Task: estimate the r2SCAN+rVV10 result for Sr/W co-doped tetragonal HfO2 (P42/nmc) with 6.25% Sr and 6.25% W on the cation sites (cell and ions relaxed to zero stress, single Hf28Sr2W2O64 SQS cell) (remark: the tetragonal cell is distorted, and is tetragonal only on average).
Answer: mean Bader net atomic charge on strontium 1.59 e, mean Bader net atomic charge on hafnium 2.74 e, mean Bader net atomic charge on tungsten 3.09 e and mean Bader net atomic charge on oxygen -1.34 e